crystal & system & functional & result \\
\hline
the second transition state in the aqueous cleavage of the Si-N bond of SiCl(OH)2-NHSiH3 (a cluster model of nitride with leftover Cl) by F⁻ & 3 further explicit waters, etchant at 1 mol/L, associative path; at this point: H transfer & ωB97M-V/SMD//B3LYP-D4 & Wiberg bond index of the Si–N bond to the leaving group 0.51; partial charge on the central Si from IAO population analysis 1.74 e; IAO charge on the leaving N -1.03 e \\
the second transition state in the aqueous cleavage of the Si-N bond of Si(OPO(OH)2)(OH)2-NHSiH3 (a cluster model of nitride in phosphoric acid) by HF2⁻ with NH4⁺ & 3 further explicit waters, etchant at 1 mol/L, its parts already together, associative path; at this point: Si-N breaks & ωB97M-V/SMD//B3LYP-D4 & Wiberg bond index of the Si–N bond to the leaving group 0.18; partial charge on the central Si from IAO population analysis 1.95 e; IAO charge on the leaving N -0.99 e \\
third intermediate in the aqueous cleavage of the Si-N bond of Si(NH2)2-NH in the ring Si(NH2)2NH(SiH2NH) (a cluster model of silicon nitride) by water (helped by H3PO4) & 3 further explicit waters, etchant at 1 mol/L, associative path; at this point: adduct & ωB97M-V/SMD//B3LYP-D4 & Wiberg bond index of the Si–N bond to the leaving group 0.59; IAO charge on the leaving N -1.16 e \\
sixth intermediate in the aqueous cleavage of the Si-N bond of SiF2-NH in the ring SiF2NH(SiH2NH)3 (a cluster model of silicon nitride) by water (helped by H3PO4) & 3 further explicit waters, etchant at 1 mol/L, associative path; at this point: adduct & ωB97M-V/SMD//B3LYP-D4 & Wiberg bond index of the Si–N bond to the leaving group 0.48; partial charge on the central Si from IAO population analysis 1.87 e; IAO charge on the leaving N -0.94 e \\